Calculated properties

[r²SCAN+rVV10] initially clean TiN(100) after adsorption of 22.4 H atoms per nm², 0.71 nm² cell (remark: a rebuilt layer, which a real surface needn't reach; from a provisional projection): avg. ICOHP(N–Ti) before modification (intact back bonds, lifted surface N bound to 3 added H) = -3.40 eV, average ICOHP of the intact N–Ti back bonds after modification for a lifted surface N atom bonded to 3 added H = -2.57 eV